DFT results

r2SCAN run on (0001) Lu₅Ge₃ surface (space group P6₃/mcm, no. 193) finished: surface energy γ = 1.33 J/m²
r2SCAN run on (111) NbNiB surface (space group Cmcm, no. 63), NM calculation finished: surface energy γ = 2.67 J/m²
PBEsol run on (11-22) Zr₅RuSb₃ surface (space group P6₃/mcm, no. 193) finished: surface energy γ = 1.35 J/m²
r2SCAN+rVV10 run on (10-11) ordered CdTe₀.₈Se₀.₂ surface (space group P3m1, no. 156) (remark: perhaps lowered by a distortion) finished: surface energy γ = 0.40 J/m²
r2SCAN run on (10-10) Tm₆CoBi₂ surface (space group P-62m, no. 189) finished: surface energy γ = 0.90 J/m²
r2SCAN run on (10-11) Ba₃FeN₃ surface (space group P6₃/m, no. 176) finished: surface energy γ = 0.55 J/m²
r2SCAN run on (210) C15 ZrFe₂ surface finished: surface energy γ = 2.51 J/m²
r2SCAN+rVV10 run on BaHfSe3 (space group P-1), (001) surface finished: surface energy γ = 0.36 J/m²
r2SCAN run on (101) RuIr₂ surface (space group Immm, no. 71) finished: surface energy γ = 2.63 J/m²
r2SCAN run on scandium dodecaboride (ScB₁₂) (space group Fm-3m, no. 225), (211)-oriented surface finished: surface energy γ = 3.01 J/m²
r2SCAN run on (100) BaCa₃Ti₈F₄₀ surface (space group Cm, no. 8) finished: surface energy γ = 0.16 J/m²
r2SCAN run on (10-14) La₂CCl surface (space group R-3m, no. 166) finished: surface energy γ = 0.68 J/m²
r2SCAN run on (101) BaSi₆ON₈ surface (space group Imm2, no. 44) finished: surface energy γ = 2.06 J/m²
r2SCAN+rVV10 run on (010) Cs₂Si₂Se₅ surface (space group C2/c, no. 15) finished: surface energy γ = 0.20 J/m²
r2SCAN run on TaP2 (space group C2/m), (10-1) surface finished: surface energy γ = 1.36 J/m²
r2SCAN+rVV10 run on tin tetrahydride (SnH₄) (space group C2/c, no. 15), (100)-oriented surface finished: surface energy γ = 0.08 J/m²
r2SCAN run on (013) La₃In₂ surface (space group Immm, no. 71) finished: surface energy γ = 0.83 J/m²
r2SCAN run on (001) TaW₂ surface (space group Fmmm, no. 69) finished: surface energy γ = 3.21 J/m²
r2SCAN run on (321) Fe₂CoAl₄ surface (space group I4/mmm, no. 139) finished: surface energy γ = 1.91 J/m²
r2SCAN run on Na4ThMo4O16 (space group I41/a), (101) surface finished: surface energy γ = 0.43 J/m²
r2SCAN run on (110) PrEuPd₄ surface (space group F-43m, no. 216) finished: surface energy γ = 1.25 J/m²
r2SCAN run on (110) Ti₁₁Co₄Ga₉ surface (space group Cmmm, no. 65) finished: surface energy γ = 1.85 J/m²
r2SCAN run on (100) 3C-silicon carbide surface (remark: may be polar) finished: surface energy γ = 3.57 J/m² [experiment: SiC (hexagonal, P63mc): mean surface energy 3 J/m²]
r2SCAN+U+rVV10 run on (0001) CsMo₃Cl₇ surface (space group P-31c, no. 163) (remark: perhaps lowered by a distortion) finished: surface energy γ = 0.21 J/m²